Simulation summary

We ran rev-vdW-DF2 on an antiparallel bilayer of MgCl2 on H-MoTe2 in AbA CbA stacking (stacking sequence read from the bottom up, capital letters denote anions, lattice-matched by strain) (remark: not checked against measurements; sensitive to the choice of valence shells) and found that its total energy relative to the AbA BaC configuration is 6.38 meV per unit cell and its d_int (distance between the layers' facing atomic planes) is 3.447 angstrom.
When an anti-aligned SnS₂-on-H-MoTe₂ bilayer in the AbA AcB registry (stacking sequence read from the bottom up, capital letters denote anions, lattice-matched by strain) is calculated with HSE06-D3(BJ) on r2SCAN+rVV10 geometries (remark: not checked against measurements; sensitive to the layer spacing, which this method didn't relax), the total energy relative to the AbA BaC configuration is 148.63 meV per unit cell.
We ran rev-vdW-DF2 on an antiparallel bilayer of HfS2 on H-MoTe2 midway between AbA BaC and AbA CbA stacking (sites lettered from the bottom, anions in capitals, strained to a common lattice) (remark: not checked against measurements; rough, as the gap is nearly or fully closed; sensitive to the choice of valence shells) and found that its total energy relative to the AbA BaC configuration is 8.40 meV per unit cell and its d_int (distance between the layers' facing atomic planes) is 3.303 angstrom.